rev-vdW-DF2 gives an atomic H adsorbate on the Si termination of NiSi2(111) after preadsorption of CH3 to a surface density of 5.2 per nm² (simulation cell of 1.15 nm² in the surface plane) a nearest surface Si distance from adsorbate H of 1.51 Å.